First-principles data

formula; space group; method; result; experimental value
Li2AgZrF8; I-4; DFT-r2SCAN; volume magnetization μ_0M 0.085 T; -
FeCo4; I4/m; DFT-r2SCAN; "volume magnetization μ_0M 2.20 T; degree of spin polarisation at the Fermi energy -64 %"; Fe0.2Co0.8 (alloy): saturation moment per atom 1.95 μB
NaTl2PuCl6; P21/c; r2SCAN+U; volume magnetization μ_0M 0.20 T; -
NiV3O8; P1; r2SCAN+U; volume magnetization μ_0M 0.26 T; -